1. oldhamite (CaS): PBEsol electron effective mass 0.40 m₀
2. trigonal scandium indium nitride (ScInN2) (P3m1, No. 156): PBEsol electron effective mass 0.20 m₀
3. trigonal indium aluminum nitride (In2AlN3) (P-3m1, No. 164), uniaxial strain ∥ [0001]: +2.4%, transverse dimensions constant: revPBE electron effective mass 0.15 m₀
4. ZrSiC2 (R3m): mBJ electron effective mass 0.53 m₀
5. CaC2-type BaO2, P = 5 GPa: r2SCAN electron effective mass 0.52 m₀
6. rhombohedral aluminum gallium nitride (AlGaN2) (R-3m, No. 166): LDA electron effective mass 0.32 m₀
7. tetragonal gallium aluminum antimonide (GaAlSb2) (P-4m2, No. 115): LDA (remark: doubtful) electron effective mass 0.11 m₀
8. trigonal yttrium aluminum nitride (YAlN2) (P3m1, No. 156), +1.5% equibiaxial strain in (0001): LDA electron effective mass 0.25 m₀